Computed values

With PBEsol, we obtain for a neutral W-on-Nb antisite in NbWC2 in P-6m2 (32-atom cell, from the pure elements) a defect formation enthalpy ΔHf of 1.40 eV.
With r²SCAN, we obtain for the neutral point defect V_In (site 3 of 3) in rhombohedral In₇Te₁₀ in No. 155 (34-atom cell, In-rich) (remark: doubtful: it includes the strain energy of another functional's geometry) a defect formation enthalpy ΔHf of 2.28 eV.
Calculations on a neutral Ta-on-Mo antisite in TaMoS4 in P-6m2 (24-atom cell, from the pure elements) with PBE+D3(BJ) yield a defect formation enthalpy ΔHf of -0.57 eV.
With PBE, we obtain for a neutral Al vacancy (site 1 of 2) in InAl2N3 in Cmc21 (24-atom cell, from the pure elements) (remark: doubtful: it includes the strain energy of another functional's geometry) a defect formation enthalpy ΔHf of 8.68 eV.